Within DFT-r2SCAN, Ag₄La₁₁Mg₉ (Cmmm) (remark: the magnetic order is undecided) is found to have a net magnetization of 0.0 μB per atom. RuSi₂ (Cmce) was studied in DFT-HSE06, where its calculated Eg^dir equals 1.14 eV and its calculated electronic band gap Eg with SOC included equals 1.13 eV. Within DFT-r2SCAN, Rb2NaAsF6 (Fm-3m) is found to have a calculated band gap of 5.0 eV. P₂SrZn₂ (P-3m1) was studied in LAK, where its crystallographic density Dx equals 4.40 g/cm^3 and its energy above the lowest-energy combination of other phases equals -104 meV/atom.